formula & symmetry & functional & result \\
\hline
orthorhombic ZnSiN2 & Pna21 & GW (G0W0@r2SCAN) & calculated direct band gap 5.55 eV; Z factor at the valence band edge 0.80; quasiparticle weight at the conduction band minimum 0.83; calculated E_g (with SOC) 5.23 eV; calculated direct gap E_g,dir with spin-orbit coupling included 5.55 eV \\
La4Rh4O11 & #6 & HSE06 & calculated direct band gap 0.52 eV; calculated E_g (with SOC) 0.48 eV; calculated direct gap E_g,dir with spin-orbit coupling included 0.52 eV \\
CsNaPuCl6 & P-31c & HSE06 & calculated direct band gap 3.02 eV \\
Y3Si2S8At & #15 & r2SCAN & calculated direct band gap 2.59 eV; calculated E_g (with SOC) 2.21 eV; calculated direct gap E_g,dir with spin-orbit coupling included 2.21 eV \\
Mg(HSeO3)2 & P21/c & HSE06 & calculated direct band gap 6.12 eV; calculated E_g (with SOC) 5.94 eV \\
TlSr2Cu2AmO7 & Pmm2 & r2SCAN+U & calculated direct band gap 0.36 eV; calculated E_g (with SOC) 0.00 eV \\
RbSbO(OH)4 & P-1 & HSE06 & calculated direct band gap 5.43 eV; calculated E_g (with SOC) 5.41 eV; calculated direct gap E_g,dir with spin-orbit coupling included 5.43 eV \\
Ca3Cu2Si4O14 & C2/c & HSE06 & calculated direct band gap 2.35 eV \\
K2CdGeTe4 & I-42m & HSE06 & calculated direct band gap 1.31 eV; calculated E_g (with SOC) 0.98 eV; calculated direct gap E_g,dir with spin-orbit coupling included 1.26 eV \\
AgCuHgI4 & #16 & r2SCAN+rVV10 & calculated direct band gap 0.90 eV; calculated E_g (with SOC) 0.74 eV \\
CaAcMo2O8 & #82 & HSE06 & calculated direct band gap 1.46 eV \\
La4Au2O9 & #60 & HSE06 & calculated direct band gap 3.68 eV; calculated E_g (with SOC) 3.68 eV; calculated direct gap E_g,dir with spin-orbit coupling included 3.68 eV \\
ordered Rb1.5Na0.5IrO4 & #12 & r2SCAN & calculated direct band gap 0.74 eV; calculated E_g (with SOC) 0.67 eV \\
Ag2HgTeBr2 & #36 & r2SCAN+rVV10 & calculated direct band gap 1.33 eV; calculated E_g (with SOC) 1.10 eV \\
RhAsSe & #29 & HSE06 & calculated direct band gap 2.01 eV; calculated E_g (with SOC) 1.43 eV \\
CuZnGe2O6 & #15 & r2SCAN & calculated direct band gap 1.28 eV \\
potassium yttrium sulfate & #147 & HSE06 & calculated direct band gap 7.61 eV; calculated E_g (with SOC) 7.59 eV \\
HgTcF6 & #12 & HSE06 & calculated direct band gap 3.41 eV \\
TlSrTiBr6 & #9 & r2SCAN+U+rVV10 & calculated direct band gap 1.69 eV; calculated E_g (with SOC) 1.68 eV \\
delta1-lithium zinc phosphate & - & HSE06 & calculated direct band gap 6.27 eV; calculated E_g (with SOC) 6.27 eV \\
SrBiFeTiO6 & R3 & HSE06 & calculated direct band gap 3.63 eV; calculated E_g (with SOC) 3.55 eV \\
Cu2CdIn2Se5 & Cm & HSE06 & calculated direct band gap 0.61 eV; calculated E_g (with SOC) 0.57 eV; calculated direct gap E_g,dir with spin-orbit coupling included 0.57 eV \\
TiRhBi & F-43m & GW (G0W0@r2SCAN) & calculated direct band gap 1.64 eV; Z factor at the valence band edge 0.70; quasiparticle weight at the conduction band minimum 0.67; calculated E_g (with SOC) 0.99 eV; calculated direct gap E_g,dir with spin-orbit coupling included 1.60 eV \\
C3H11IN2 & P21/c & HSE06 & calculated direct band gap 5.66 eV; calculated E_g (with SOC) 5.41 eV; calculated direct gap E_g,dir with spin-orbit coupling included 5.42 eV \\